Q: What does PET-OMat-S (machine-learned potential) give for ScGa2CrO6 [R3]?
A: The elastic stiffness constant C$_{44}$ is 76.67 GPa, the highest zone-center phonon frequency of the computed cell is 634.8 1/cm, the Poisson's ratio (Voigt–Reuss–Hill average) is 0.306, the polycrystalline P-wave velocity is 7.467 km s⁻¹, the polycrystalline shear wave velocity is 3.951 km s⁻¹ and the θ$_{D}$^el is 597.6 K.

Q: What does vdW-DF-cx give for the (100) surface plane of Ba1 Pd1 Sn3 [I4mm] (4.9 Å thick film) (remark: doubtful: it includes the strain energy of another functional's geometry)?
A: The surface energy per unit area is 0.8 J/m².

Task: estimate the DFT-r2SCAN result for a neutral O vacancy (6-fold site) in Ca6 Nb1 O8 [I4/mmm] (simulation box of 30 atoms).
Answer: D(E) averaged from about 0.4 eV below to about 0.4 eV above E$_{F}$ 0.406 states/eV per atom

Q: What does DFT-r2SCAN give for Pd6AuSb2 [C2/m]?
A: The computed VBM–CBM gap is 0.0 eV.